Simulation summary

DFT (LDA) gives IrCu5 (space group R32) (-2.25% biaxial strain in the (10-10) plane) a DOS near E_F (about ±0.2 eV) of 0.454 states/eV per atom.
vdW-DF-cx gives PdPt4 (space group C2/m) (at 4 gigapascals) a DOS near E_F (about ±0.2 eV) of 1.801 states/eV per atom.
DFT (PBEsol) predicts that HfAgZn2 (space group Fm-3m) (on the lattice of LaAgZn2) has a DOS near E_F (about ±0.2 eV) of 0.515 states/eV per atom, an average v_F of 5.351 10⁵ m/s, a modulus of rigidity (Hill average) of 12.98 GPa, a Young's modulus (Voigt–Reuss–Hill average) of 34.38 GPa, an elastic stiffness coefficient c11 of 41.26 GPa and an elastic stiffness coefficient c12 of 28.42 GPa.
hybrid DFT (HSE06) gives Au2CuIn (space group I4/mmm) a DOS near E_F (about ±0.2 eV) of 0.226 states/eV per atom and an average v_F of 16.12 10⁵ m/s.
DFT (PBEsol) predicts that RuCu5 (space group Cmmm) (at 5 gigapascals) has a DOS near E_F (about ±0.2 eV) of 0.806 states/eV per atom, a modulus of rigidity (Hill average) of 62.10 GPa, a Young's modulus (Voigt–Reuss–Hill average) of 169.9 GPa, an isotropic Poisson ratio (VRH) of 0.368, a polycrystalline longitudinal elastic wave velocity v_l of 5.429 km s⁻¹ and an isotropic aggregate V_S of 2.481 km s⁻¹.
DFT (PBEsol) predicts that Sc4IrAg2Zn (space group R-3m) (at 8 GPa) has a DOS near E_F (about ±0.2 eV) of 0.710 states/eV per atom.
hybrid DFT (HSE06) predicts that In4BN4As (space group R3m) has a DOS near E_F (about ±0.2 eV) of 0.099 states/eV per atom.
WC predicts that Ca2PtAu (space group Amm2) (+2.4% uniaxial strain along [100]) has a DOS near E_F (about ±0.2 eV) of 0.355 states/eV per atom and an average v_F of 6.762 10⁵ m/s.
r²SCAN+SOC predicts that Zr6CBi (space group R-3) (lattice parameters set to Zr6CSb values) has a DOS near E_F (about ±0.2 eV) of 0.512 states/eV per atom.
TPSS predicts that VZrCN (space group R3m) has a DOS near E_F (about ±0.2 eV) of 0.454 states/eV per atom and an average v_F of 3.977 10⁵ m/s.
MN15-L predicts that Nb3Si2 (space group P4/mbm) ((110) plane strained biaxially by -1%) has a DOS near E_F (about ±0.2 eV) of 0.651 states/eV per atom.
TM gives Re5Ga (space group Cmmm) a DOS near E_F (about ±0.2 eV) of 0.944 states/eV per atom.
DFT (PBEsol) gives BaBiS3 (space group Pm-3m) a DOS near E_F (about ±0.2 eV) of 0.534 states/eV per atom, a modulus of rigidity (Hill average) of 25.38 GPa, a Young's modulus (Voigt–Reuss–Hill average) of 65.47 GPa, an elastic stiffness coefficient c11 of 114.9 GPa, an elastic stiffness coefficient c12 of 20.40 GPa and an elastic stiffness coefficient c44 of 16.30 GPa.
SCAN gives HfTa2Se4 (space group C2/m) a DOS near E_F (about ±0.2 eV) of 0.472 states/eV per atom.
DFT (r2SCAN) gives Mo2Cu3Ni3 (space group P-6m2) (+1.2% shear, axes [0001] and [11-20]) a DOS near E_F (about ±0.2 eV) of 1.242 states/eV per atom, a total energy per atom referenced to zero strain of 0.398 meV atom⁻¹ and a τ_shear of 0.861 GPa.
DFT (PBEsol) gives In4NSb3 (space group I222) (at 4 gigapascals) (remark: doubtful: the k-mesh, or the interpolation on it, may be too coarse) a DOS near E_F (about ±0.2 eV) of 0.470 states/eV per atom.